| Crystal | Symmetry | Method | Result |
|---|---|---|---|
| Ca2ZnBi2 | Cmc21 | r2SCAN+rVV10 | average Bader charge of Ca 1.39 e; average Bader charge of Zn 0.08 e; average Bader charge of Bi -1.43 e |
| NbCrPt2 | P4/mmm, #123 | DFT-r2SCAN | interband ε2 at 0.5 eV 32; interband ε2 at 0.75 eV 31; interband ε2 at 1 eV 34; interband ε2 at 1.25 eV 37; interband ε2 at 1.5 eV 28; interband ε2 at 2 eV 31 |
| Mn3GeO6 | R3, #146 | r2SCAN+U | average Bader charge of Mn 1.71 e; average Bader charge of Ge 2.51 e; average Bader charge of O -1.27 e |
| BiNiSe | Pmn21, #31 | DFT-r2SCAN | modulus of the nickel nuclear quadrupole coupling e²Qq/h 8.12 MHz; highest Ni NQR frequency 4.19 MHz; Se-site Vzz 10.1 ×10²¹ V/m²; (Vxx − Vyy)/Vzz at the Se site 0.93 |
| Ni3Bi2Te2 | C2/m | r2SCAN+rVV10 | ħω_p 3.22 eV; Fermi-surface rms average of vF 3.94 ×10⁵ m/s; interconnect figure of merit ρλ 19.7 ×10⁻¹⁶ Ω m²; minimum plasma frequency 3.13 eV; largest intraband plasma frequency 3.29 eV; resistivity scaling figure of merit ρλ for the best axis 18.3 ×10⁻¹⁶ Ω m² |
| TlSr2CoO5 | Cmc21, #36 | r2SCAN+U | nearest-neighbour bond length d(Co–O) 1.78 Å; nearest-neighbour bond length d(Tl–O) 2.29 Å; nearest-neighbour bond length d(Sr–O) 2.50 Å |
| BaNiIrSi2 | I-4m2, #119 | DFT-r2SCAN | C_abs/V of a small sphere in water (400–700 nm) 23 μm²/μm³; C_abs/V of a small sphere in water (700–1350 nm) 6.5 μm²/μm³ |
| CaPtAl4 | Pmma, #51 | DFT-r2SCAN | Re(ε) at 633 nm 8.5; ε″(633 nm) 44 |
| LaYCo4P4 | P4/mmm, #123 | DFT-r2SCAN | interband ε2 at 3 eV 9.9; interband ε2 at 5 eV 9.6 |
| Sr4BiPI2 | P2/m, #10 | r2SCAN+rVV10 shifted to the HSE06 gap | RI at 589 nm (along b) 2.74; refractive index n for 589 nm light polarised normal to (001) 2.80; refractive index at 589 nm for light polarized along a 3.02 |
| La5Ir2Pt2 | Cmce | DFT-r2SCAN | DOS at the Fermi level 0.52 per eV per atom |
| C7H6N2 | P21, #4 | r2SCAN+rVV10 | calculated direct band gap 3.64 eV |